orthorhombic Zr3Ni (Cmcm, #63), Zn replacing Ni, 1 in every 6 substituted by SevenNet-0 (machine-learned potential) -> ΔE_sub 0.60 eV
CoNi2, (001)-oriented film, ~12 Å slab cut parallel to {111} of the cubic parent structure, with Pt occupying the outermost Ni sites by TASK -> DOS within ~0.2 eV of E_F 0.900 states/eV per atom, spin polarization ratio near the Fermi energy -70.30 %, largest on-site spin moment 2.065 μ_B
trigonal Mg3RhPt2In3 (P31m, #157), neutral Pt on the Rh site, supercell size: 54 atoms by DFT (PBEsol) -> average outward displacement of the defect's nearest neighbors 0.021 Å, largest displacement of a host atom 0.036 Å
Cr3Pd7 (C2/m) by DFT (PBEsol) (remark: not the ground state; without LO-TO splitting) -> highest Γ-point phonon frequency 237 cm⁻¹
hexagonal Pt2Si3 (P63/mmc, #194), Au replacing Pt, 1 in every 16 substituted by rev-vdW-DF2 -> DOS within ~0.4 eV of E_F 0.301 states/eV per atom
Re2SSeTe2 (P-1), sheet, 2 layers by rVV10 -> energy of cleavage 0.46 J/m2
tetragonal Hf2MoPd (P4/mmm, #123), Pb replacing Mo, 1 in every 8 substituted by PET-OMat-S (machine-learned potential) -> ΔE_sub 0.95 eV
cubic MoCoGa (F-43m, #216), (1 1 0) surface, thickness t = 7.9 Å by WC (remark: doubtful: it includes the strain energy of another functional's geometry) -> surface formation energy 2.69 J/m2
tetragonal CoIn3 (P42/mnm, #136) by r2SCAN meta-GGA (remark: doubtful: the average over energy may be far from the value at the Fermi level itself, and can even change the other way) -> DOS within ~0.4 eV of E_F 0.412 states/eV per atom
orthorhombic TiMo3S6Se2 (Pmm2, #25), neutral S on the Se site, supercell size: 24 atoms by GFN1-xTB (tight binding) (remark: doubtful: it relaxed to a cell whose proportions differ from the given one's by over 8%) -> DOS within ~0.4 eV of E_F 0.484 states/eV per atom
Ba2CaRuO6 (Fm-3m) by DFT (PBEsol) (remark: not the ground state) -> K_0 122 GPa
tetragonal Ba3Sr4 (I4/mmm, #139) by r2SCAN meta-GGA -> cell volume per atom 59.9 Å3/atom